With ωB97X-D3(BJ), we obtain for gaseous Zn(OSiMe3)2⁺ (doublet, cation of: bis(trimethylsiloxo)zinc) a Hirshfeld charge q(Zn) of 0.73 e, a least positive Hirshfeld charge on one trimethylsiloxo ligand of -0.24 e, a most positive Hirshfeld charge on one trimethylsiloxo ligand of 0.51 e, a Zn Hirshfeld spin population of 0.01, a lowest Hirshfeld spin population on one trimethylsiloxo ligand of 0.00 and a highest Hirshfeld spin population on one trimethylsiloxo ligand of 0.99.